N on Si's site with added H near the interface of nitrided SiO2 on Si(001) (4.2 Å into the Si from interface 1) was studied in HISS (remark: one site in one model; shallow levels aren't counted), where its stable defect charge state q from VBM to CBM of Si equals 0.00 e.